Computed values

compound, symmetry, case, theory, lowest ω_opt(Γ) (< 0 if imaginary) [1/cm]
HfV2C2Si, P3m1, -, MACE-MPA-0 (machine-learned potential), 102.7
Zr2GeSiS2, P-4m2, "+1.6% biaxial strain in the (001) plane, other dimensions held", PET-OMat-S (machine-learned potential), 122.0
Au2Pb, #227, "biaxial ε∥ = +2%, (001) plane", EAM (force field), 40.22
ZrSiO4, #216, -, LAK, 38.84
ordered Sn0.5Si0.5O2, #65, "biaxial ε∥ = +2%, (001) plane", PBE+D3, 133.7
NiFe2, #225, -, RPBE, 217.6
CuAu-ordered CuInS2, P-4m2, +1% uniaxial strain along [100], PET-OMAD-S (machine-learned potential), 61.05
ordered In0.25Ga0.75P, #38, cell parameters taken from InGa3As4, DFT-PBE, 67.87
PbZnTe2, #115, cell parameters taken from CdZnTe2, DFT-PBEsol, -40.78
GaS, -, "sheet, +4.8% biaxial strain in its plane", PBEsol+D3(BJ), 70.01
ZnO, #216, "biaxial ε∥ = -1.5%, (110) plane", WC, 390.8
zinc blende GaSb, -, +3% strain applied along the [111] axis, rev-vdW-DF2, 194.2
TiW, Cmmm, +2% biaxial strain in the (010) plane, DFT-PBE, 140.4
rutile SnO2, -, "biaxial ε∥ = -2%, (001) plane", rigid-ion Morse (force field), 148.6
ordered Ge0.75Si0.25, #187, -, DFT (LDA), 53.01
GeO, -, two-dimensional (2D) nanosheet, DFT (LDA), 127.6